DFT results

crystal  symmetry  method  wavenumber of the lowest-lying optical phonon at the Brillouin zone centre (negative if imaginary) [1/cm]
Pb2Ge3  Imma  PET-OMAD-S (machine-learned potential)  13.86